Calculated properties

According to r²SCAN+D3(BJ)-ATM, Rb2PdF6(111) surface [Fm-3m] (d_slab = 4.9 Å) has an electron affinity of 4.36 eV.